Calculated properties

Task: estimate the PBEsol result for Hf₀.₅Zr₀.₅O₂:Ho (Pca2₁, 18.8% cation-site substitution, 4.69% of O sites vacant for charge balance) (stress-free, one quasi-random Hf13Zr13Ho6O61 cell, single domain, axis 1 the long one and 3 along the polarization as counted from fluorite) (remark: not checked against measurements; the polar phase is strongly distorted; a more distorted form of the stress-free polar phase is lower).
Answer: piezoelectric tensor component d31 3.8 pm/V, piezoelectric tensor component d32 -1.8 pm/V, piezoelectric tensor component d15 5.4 pm/V and piezoelectric tensor component d24 7.8 pm/V